Q: What does B3LYP-D4/C-PCM with 12 explicit outer waters give for the aqueous species TiO(C2H4O2)(OH)2²⁻ (square pyramidal, singlet, ligand bound by 2 alcohol O; ligand, in any protonation state: ethylene glycol)?
A: The mean Ti–O bond length to the ligand's alcohol group is 2.032 Å, the average Ti–O(oxo) bond length is 1.721 Å, the ⟨r(Ti–OOH)⟩ is 1.921 Å, the no. of H-bonds donated to outer H₂O is 2 and the count of accepted hydrogen bonds from outer-sphere water is 9.